First-principles data

Calculations on orthorhombic Sn4Sr (space group Cmcm) with r2SCAN+SOC yield a density of states within about 0.2 eV of the Fermi level of 0.467 states/eV per atom.
With rVV10, we obtain for a sheet of NbV3Te8 (space group R-3m) (1 layer) a density of states within about 0.2 eV of the Fermi level of 0.595 states/eV per atom, a spin polarisation near the Fermi level of 35.36 % and a largest spin moment on one atom of 1.247 μB.
Calculations on a tetragonal Cu4PdY5(110) slab (space group P4/mmm) (d_slab = 9.7 Å) with r2SCAN meta-GGA yield a density of states within about 0.2 eV of the Fermi level of 0.800 states/eV per atom.
With DFT-LDA, we obtain for rhombohedral Ag6Al (space group R-3) a density of states within about 0.2 eV of the Fermi level of 0.304 states/eV per atom.